GaBAs2 (#115) by TPSS -> cell volume per atom 18.2 Å3/atom
Hg2Ge (#225) by DFT (PBEsol) -> cell volume per atom 23.8 Å3/atom